Computed values

formula	space group	case	functional	result
Ir1 Si1 Ti1	Pnma	+0.5% uniaxial strain along [001]	MGGAC	mean density of states in a window of roughly ±0.4 eV centred on EF 0.599 states/eV per atom
As2 Sb1 Sn4	Fmm2	-	BEEF-vdW	mean density of states in a window of roughly ±0.4 eV centred on EF 0.349 states/eV per atom
Al11 Ti5	P4mm	-	HSEsol	mean density of states in a window of roughly ±0.4 eV centred on EF 0.306 states/eV per atom
Al1 Hf2 O5	Cmcm	-	DFT-PBEsol	mean density of states in a window of roughly ±0.4 eV centred on EF 0.198 states/eV per atom
Fe11 Si1	Cmmm	no spin	DFT-PBEsol	mean density of states in a window of roughly ±0.4 eV centred on EF 1.583 states/eV per atom; E − EFM (reference started ferromagnetic) 80.09 meV per Fe atom
Li3MgPt4Zn4	Cm	-	DFT-PBEsol	mean density of states in a window of roughly ±0.4 eV centred on EF 0.244 states/eV per atom; shear modulus (VRH average) 45.29 GPa; modulus of elasticity (Hill average) 120.6 GPa; Poisson's ratio νH in the Hill approximation 0.331; polycrystalline P-wave velocity 4.049 km/s; isotropic aggregate VS 2.034 km/s
HfScCu2Si2	P21/m	-2.4% biaxial strain in the (100) plane	DFT-PBEsol	mean density of states in a window of roughly ±0.4 eV centred on EF 0.451 states/eV per atom; E(ε) − E(0) 17.29 meV/atom; mean in-plane stress σ∥ (positive = tensile) -7.832 GPa
Mn5Pt	Cmmm	+1.12% shear strain between [001] and [100]	DFT-r2SCAN	mean density of states in a window of roughly ±0.4 eV centred on EF 0.795 states/eV per atom; largest on-site spin moment 3.273 μB
Al1 Co3 Sc2	P63/mmc	on the lattice of Sc2Co3In	WC	mean density of states in a window of roughly ±0.4 eV centred on EF 1.187 states/eV per atom; degree of spin polarisation around EF -45.14 %; largest on-site spin moment 1.164 μB
Hf1 Mo1 Se1 Te3	P-6m2	-	MS-PBEl	mean density of states in a window of roughly ±0.4 eV centred on EF 0.362 states/eV per atom
CoCu4Al7	Cmm2	at 16 GPa	DFT (LDA)	mean density of states in a window of roughly ±0.4 eV centred on EF 0.363 states/eV per atom
Au4 S3	I41/amd	-	DFT (LDA)	mean density of states in a window of roughly ±0.4 eV centred on EF 0.419 states/eV per atom